## InGa2Al3P6 [No. 8]
DFT-PBEsol results
K0: 83 GPa

## CuSi2P3(11-20) surface [No. 156], d_slab = 5.6 Å
DFT (LDA) results
remark: doubtful: it includes the strain energy of another functional's geometry
surface energy per unit area: 0.78 J/m²

## Si3C [R3m], (11-20) surface, 8.2 Å film
DFT-PBEsol results
surface energy per unit area: 1.04 J/m²

## Mn3ZnN [No. 221]
DFT (LDA) results
magnetic moment per atom: 0.68 μB per atom

## ZnGeN2 (zinc germanium nitride) [No. 160], N_i⁰, simulation box of 28 atoms
mBJ results
total spin magnetic moment of the cell: 0.999 Bohr magnetons
maximum spin magnetic moment on a single atom: 0.227 Bohr magnetons

## Li2VO3(010) surface [No. 9], d_slab = 4.2 Å
DFT-r2SCAN results
maximum spin magnetic moment on a single atom: 0.703 Bohr magnetons

## Sc3AlIn2N6 [P31m], neutral N interstitial, 36-atom cell
r2SCAN+D3(BJ) results
calculated largest spacing between adjacent energy levels near the Fermi level: 0.651 eV
calculated HOMO-LUMO gap: 0.651 eV

## YIrC2 [Amm2], (010) surface, 11.6 Å film
DFT-PBE results
surface energy per unit area: 1.97 J/m²

## rutile vanadium dioxide [No. 136], H_i⁰, simulation box of 24 atoms
DFT-PBE results
density of states within about 0.4 eV of the Fermi energy: 0.460 states/eV per atom
electron spin polarization in an energy window around EF: 77.71 %
total spin magnetic moment of the cell: 9.027 Bohr magnetons
maximum spin magnetic moment on a single atom: 1.184 Bohr magnetons

## MoGeO4(010) surface [No. 65], d_slab = 13.4 Å
DFT-r2SCAN results
remark: not the ground state
calculated band gap: 0.00 eV

## Ca2SnO4 (calcium orthostannate) [No. 55], (010) surface, d_slab = 9.7 Å
DFT (LDA) results
ionization energy: 5.36 eV

## WMoGeSi3(110) surface [No. 99], d_slab = 4.6 Å
DFT-PBE results
density of states within about 0.2 eV of the Fermi energy: 0.721 states/eV per atom